Calculated properties

an adlayer of Cp on Ni-terminated δ-Ni2Si(100) (axes b < a < c), 1.57 nm² cell
functional: optB88-vdW//rev-vdW-DF2
remark: not checked against measurements
E_f per adsorbate at 4.5 nm⁻² (average, referenced to CH4(g) and H2(g)): 5.47 eV

an adlayer of CH3C on Mo(321), 1.11 nm² cell
functional: r2SCAN+rVV10//rev-vdW-DF2
E_f per adsorbate at 9.9 nm⁻² (average, referenced to CH4(g) and H2(g)): 1.47 eV
E_f per adsorbate at 10.8 nm⁻² (average, referenced to CH4(g) and H2(g)): 1.63 eV

Ti adlayer on γ-TiAl (110), Al termination, in-plane cell area 1.37 nm²
functional: r2SCAN+rVV10//rev-vdW-DF2
remark: not checked against measurements; the energy of spin polarization is rev-vdW-DF2's; the slab's lower magnetic state isn't used
average formation energy per adsorbate with respect to solid Ti, 0.7 adsorbates/nm²: 0.61 eV

Ir adatoms on Ir(111), in-plane cell area 1.03 nm²
functional: rev-vdW-DF2
remark: not checked against measurements; lies above a mixture of thinner and denser layers in rev-vdW-DF2
average formation energy per adsorbate with respect to solid Ir, 3.9 adsorbates/nm²: 1.12 eV
average formation energy per adsorbate with respect to solid Ir, 5.8 adsorbates/nm²: 0.92 eV
average formation energy per adsorbate with respect to solid Ir, 7.8 adsorbates/nm²: 0.67 eV
average formation energy per adsorbate with respect to solid Ir, 9.7 adsorbates/nm²: 0.53 eV
average formation energy per adsorbate with respect to solid Ir, 11.6 adsorbates/nm²: 0.34 eV
average formation energy per adsorbate with respect to solid Ir, 13.6 adsorbates/nm²: 0.19 eV

cyclopentadienyl on the Ru(10-11) surface, in-plane cell area 1.59 nm²
functional: r2SCAN+rVV10//rev-vdW-DF2
remark: not checked against measurements; at best metastable in rev-vdW-DF2; a forced packing, past saturation
E_f per adsorbate at 5.0 nm⁻² (average, referenced to CH4(g) and H2(g)): 5.86 eV

nitrogen adatom layer on the silicon-terminated NbSi2(10-12) surface, in-plane cell area 1.53 nm²
functional: optB88-vdW//rev-vdW-DF2
remark: not checked against measurements; the surface itself rearranges
average formation energy per adsorbate with respect to N2 gas, 2.0 adsorbates/nm²: -1.26 eV
average formation energy per adsorbate with respect to N2 gas, 3.9 adsorbates/nm²: -1.17 eV
average formation energy per adsorbate with respect to N2 gas, 5.9 adsorbates/nm²: -1.09 eV
average formation energy per adsorbate with respect to N2 gas, 11.7 adsorbates/nm²: -0.89 eV

atomic aluminum overlayer on the rhodium (111) surface, in-plane cell area 1.01 nm²
functional: optB88-vdW//rev-vdW-DF2
remark: not checked against measurements
average formation energy per adsorbate with respect to solid Al, 1.0 adsorbates/nm²: -1.18 eV
average formation energy per adsorbate with respect to solid Al, 7.9 adsorbates/nm²: -1.31 eV
average formation energy per adsorbate with respect to solid Al, 9.9 adsorbates/nm²: -1.30 eV
average formation energy per adsorbate with respect to solid Al, 11.9 adsorbates/nm²: -1.26 eV
average formation energy per adsorbate with respect to solid Al, 13.9 adsorbates/nm²: -1.14 eV
average formation energy per adsorbate with respect to solid Al, 15.9 adsorbates/nm²: -1.02 eV

cyclopentadienyl on the Pt(111) surface, in-plane cell area 1.69 nm²
functional: optB88-vdW//rev-vdW-DF2
remark: not checked against measurements; a forced packing, past saturation
E_f per adsorbate at 4.7 nm⁻² (average, referenced to CH4(g) and H2(g)): 5.65 eV

CH3C-covered Si-terminated tetragonal MoSi2(112), in-plane cell area 1.24 nm²
functional: RPBE//rev-vdW-DF2
remark: not checked against measurements; lies above a mixture of thinner and denser layers in rev-vdW-DF2
E_f per adsorbate at 4.0 nm⁻² (average, referenced to CH4(g) and H2(g)): 2.27 eV

atomic nitrogen overlayer on the tungsten (110) surface, in-plane cell area 1.14 nm²
functional: RPBE//rev-vdW-DF2
average formation energy per adsorbate with respect to N2 gas, 0.9 adsorbates/nm²: -1.52 eV
average formation energy per adsorbate with respect to N2 gas, 5.3 adsorbates/nm²: -1.53 eV
average formation energy per adsorbate with respect to N2 gas, 7.0 adsorbates/nm²: -1.50 eV
average formation energy per adsorbate with respect to N2 gas, 8.8 adsorbates/nm²: -1.35 eV
average formation energy per adsorbate with respect to N2 gas, 10.5 adsorbates/nm²: -1.15 eV
average formation energy per adsorbate with respect to N2 gas, 12.3 adsorbates/nm²: -0.93 eV

an adlayer of atomic C on Al/Ru-terminated RuAl(110), 1.01 nm² cell
functional: optB88-vdW//rev-vdW-DF2
remark: not checked against measurements; the surface itself rearranges; at best metastable in rev-vdW-DF2
E_f per adsorbate at 11.8 nm⁻² (average, referenced to CH4(g) and H2(g)): 2.49 eV

atomic hydrogen adsorbed as a layer on Ni/Si-terminated NiSi(111), in-plane cell area 1.16 nm²
functional: optB88-vdW//rev-vdW-DF2
remark: not checked against measurements; the surface itself rearranges
average formation energy per adsorbate with respect to H2 gas, 10.4 adsorbates/nm²: -0.21 eV
average formation energy per adsorbate with respect to H2 gas, 23.3 adsorbates/nm²: 0.09 eV

bromine adatom layer on the silicon-terminated Mo3Si(110) surface, in-plane cell area 1.35 nm²
functional: rev-vdW-DF2
remark: not checked against measurements; the surface itself rearranges
average formation energy per adsorbate with respect to Br2 gas, 10.3 adsorbates/nm²: -1.23 eV

N(CH3)2-covered Si-terminated tetragonal WSi2(112), in-plane cell area 1.24 nm²
functional: RPBE//rev-vdW-DF2
remark: not checked against measurements
mean energy of formation per adspecies at a surface density of 0.8 nm⁻², relative to CH4(g), NH3(g) and H2(g): 1.46 eV
mean energy of formation per adspecies at a surface density of 1.6 nm⁻², relative to CH4(g), NH3(g) and H2(g): 1.48 eV
mean energy of formation per adspecies at a surface density of 2.4 nm⁻², relative to CH4(g), NH3(g) and H2(g): 1.58 eV
mean energy of formation per adspecies at a surface density of 3.2 nm⁻², relative to CH4(g), NH3(g) and H2(g): 1.66 eV
mean energy of formation per adspecies at a surface density of 4.0 nm⁻², relative to CH4(g), NH3(g) and H2(g): 1.80 eV
mean energy of formation per adspecies at a surface density of 4.8 nm⁻², relative to CH4(g), NH3(g) and H2(g): 1.99 eV

CN adlayer on the Cu(111) surface, in-plane cell area 0.9 nm²
functional: rev-vdW-DF2
remark: at best metastable in rev-vdW-DF2
mean energy of formation per adspecies at a surface density of 11.1 nm⁻², relative to CH4(g), NH3(g) and H2(g): 3.40 eV
mean energy of formation per adspecies at a surface density of 13.3 nm⁻², relative to CH4(g), NH3(g) and H2(g): 3.82 eV

NH2 adlayer on the Al/Rh-terminated RhAl(110) surface, in-plane cell area 1.01 nm²
functional: r2SCAN+rVV10//rev-vdW-DF2
remark: not checked against measurements
E_f per adsorbate at 1.0 nm⁻² (average, referenced to NH3(g) and H2(g)): -0.58 eV
E_f per adsorbate at 4.0 nm⁻² (average, referenced to NH3(g) and H2(g)): -0.57 eV
E_f per adsorbate at 5.9 nm⁻² (average, referenced to NH3(g) and H2(g)): -0.54 eV
E_f per adsorbate at 7.9 nm⁻² (average, referenced to NH3(g) and H2(g)): -0.51 eV
E_f per adsorbate at 8.9 nm⁻² (average, referenced to NH3(g) and H2(g)): -0.37 eV
E_f per adsorbate at 9.9 nm⁻² (average, referenced to NH3(g) and H2(g)): -0.25 eV

layer of I adatoms on Si-terminated PtSi (011) (axes b < a < c), in-plane cell area 1.58 nm²
functional: optB88-vdW//rev-vdW-DF2
remark: not checked against measurements
average formation energy per adsorbate with respect to I2 gas, 7.6 adsorbates/nm²: -1.21 eV
average formation energy per adsorbate with respect to I2 gas, 10.1 adsorbates/nm²: -0.76 eV

an adlayer of atomic N on Si-terminated ZrSi2(021) (axes c < a < b), 0.92 nm² cell
functional: optB88-vdW//rev-vdW-DF2
remark: not checked against measurements; the surface itself rearranges; at best metastable in rev-vdW-DF2; lies above a mixture of thinner and denser layers in rev-vdW-DF2
average formation energy per adsorbate with respect to N2 gas, 15.3 adsorbates/nm²: -1.06 eV

an adlayer of SiH on Si-terminated IrSi(011) (axes b < a < c), 1.57 nm² cell
functional: RPBE//rev-vdW-DF2
remark: not checked against measurements; at best metastable in rev-vdW-DF2
E_f per adsorbate at 5.1 nm⁻² (average, referenced to SiH4(g) and H2(g)): -0.84 eV
E_f per adsorbate at 10.2 nm⁻² (average, referenced to SiH4(g) and H2(g)): -0.30 eV

adsorbed layer of hydrogen atoms on the Si termination of TiSi(210) (lattice constants a > c > b), in-plane cell area 0.97 nm²
functional: optB88-vdW//rev-vdW-DF2
remark: not checked against measurements
average formation energy per adsorbate with respect to H2 gas, 1.0 adsorbates/nm²: -0.21 eV
average formation energy per adsorbate with respect to H2 gas, 4.1 adsorbates/nm²: -0.20 eV
average formation energy per adsorbate with respect to H2 gas, 6.2 adsorbates/nm²: -0.13 eV
average formation energy per adsorbate with respect to H2 gas, 8.2 adsorbates/nm²: -0.12 eV
average formation energy per adsorbate with respect to H2 gas, 10.3 adsorbates/nm²: -0.12 eV
average formation energy per adsorbate with respect to H2 gas, 12.3 adsorbates/nm²: -0.12 eV

NH2 adlayer on the Si/Ti-terminated C54-TiSi2(131) surface (a < b < c), in-plane cell area 1.11 nm²
functional: RPBE//rev-vdW-DF2
remark: not checked against measurements; the surface itself rearranges; at best metastable in rev-vdW-DF2
E_f per adsorbate at 14.5 nm⁻² (average, referenced to NH3(g) and H2(g)): 0.36 eV

CH3O adlayer on the Al/Co-terminated CoAl(110) surface, in-plane cell area 0.91 nm²
functional: RPBE//rev-vdW-DF2
remark: not checked against measurements; the surface itself rearranges; at best metastable in rev-vdW-DF2
mean energy of formation per adspecies at a surface density of 13.2 nm⁻², relative to CH4(g), H2O(g) and H2(g): 2.00 eV

atomic bromine adsorbed as a layer on Hf/N-terminated HfN(100), in-plane cell area 1.03 nm²
functional: rev-vdW-DF2
remark: not checked against measurements; the program warned about an electronic state
average formation energy per adsorbate with respect to Br2 gas, 8.8 adsorbates/nm²: -2.46 eV

fluorine adatom layer on the silicon-terminated TaSi2(10-12) surface, in-plane cell area 1.53 nm²
functional: RPBE//rev-vdW-DF2
remark: not checked against measurements; the surface itself rearranges; at best metastable in rev-vdW-DF2; lies above a mixture of thinner and denser layers in rev-vdW-DF2
average formation energy per adsorbate with respect to F2 gas, 13.8 adsorbates/nm²: -3.51 eV

atomic oxygen overlayer on the cobalt (0001) surface, in-plane cell area 0.85 nm²
functional: optB88-vdW//rev-vdW-DF2
remark: not checked against measurements
average formation energy per adsorbate with respect to O2 gas, 1.2 adsorbates/nm²: -2.79 eV
average formation energy per adsorbate with respect to O2 gas, 4.7 adsorbates/nm²: -2.80 eV
average formation energy per adsorbate with respect to O2 gas, 7.1 adsorbates/nm²: -2.59 eV
average formation energy per adsorbate with respect to O2 gas, 9.4 adsorbates/nm²: -2.44 eV
average formation energy per adsorbate with respect to O2 gas, 11.8 adsorbates/nm²: -2.30 eV
average formation energy per adsorbate with respect to O2 gas, 14.1 adsorbates/nm²: -2.14 eV

an adlayer of atomic Mo on Mo/N-terminated β-Mo2N(001), 1.08 nm² cell
functional: rev-vdW-DF2
remark: not checked against measurements; the surface itself rearranges; lies above a mixture of thinner and denser layers in rev-vdW-DF2
average formation energy per adsorbate with respect to solid Mo, 7.4 adsorbates/nm²: 1.01 eV

an adlayer of atomic O on N-terminated ε-TaN(10-11), 1.12 nm² cell
functional: r2SCAN+rVV10//rev-vdW-DF2
remark: not checked against measurements
average formation energy per adsorbate with respect to O2 gas, 0.9 adsorbates/nm²: -4.91 eV
average formation energy per adsorbate with respect to O2 gas, 3.6 adsorbates/nm²: -4.84 eV
average formation energy per adsorbate with respect to O2 gas, 5.4 adsorbates/nm²: -4.50 eV

iodine adatom layer on the silicon-terminated Mo5Si3(110) surface, in-plane cell area 1.01 nm²
functional: optB88-vdW//rev-vdW-DF2
remark: not checked against measurements
average formation energy per adsorbate with respect to I2 gas, 7.0 adsorbates/nm²: -1.47 eV
average formation energy per adsorbate with respect to I2 gas, 8.0 adsorbates/nm²: -1.27 eV
average formation energy per adsorbate with respect to I2 gas, 9.0 adsorbates/nm²: -1.01 eV

atomic Ir adlayer on Al/Ir-terminated IrAl(110), in-plane cell area 1.02 nm²
functional: rev-vdW-DF2
remark: not checked against measurements
average formation energy per adsorbate with respect to solid Ir, 1.0 adsorbates/nm²: 1.71 eV
average formation energy per adsorbate with respect to solid Ir, 15.6 adsorbates/nm²: 0.35 eV

adlayer of NH2 on the Al-terminated (110) surface of Al3Ta, in-plane cell area 1.4 nm²
functional: optB88-vdW//rev-vdW-DF2
remark: not checked against measurements; the surface itself rearranges
E_f per adsorbate at 8.6 nm⁻² (average, referenced to NH3(g) and H2(g)): -0.93 eV
E_f per adsorbate at 11.5 nm⁻² (average, referenced to NH3(g) and H2(g)): -0.83 eV
E_f per adsorbate at 12.9 nm⁻² (average, referenced to NH3(g) and H2(g)): -0.76 eV

an adlayer of atomic F on Si/Ti-terminated Ti5Si3(0001), 1.44 nm² cell
functional: rev-vdW-DF2
remark: not checked against measurements; lies above a mixture of thinner and denser layers in rev-vdW-DF2; the program warned about an electronic state
average formation energy per adsorbate with respect to F2 gas, 10.4 adsorbates/nm²: -4.10 eV

oxygen adatom layer on the aluminum-terminated Al3Ti(110) surface, in-plane cell area 1.4 nm²
functional: optB88-vdW//rev-vdW-DF2
remark: not checked against measurements; the surface itself rearranges
average formation energy per adsorbate with respect to O2 gas, 19.3 adsorbates/nm²: -4.60 eV